Simulation summary

Ca2MgAu2 (P4/mbm) was studied in r2SCAN, where its interband ε_2 at 3 eV equals 3.1 and its interband ε_2 at 5 eV equals 4.5.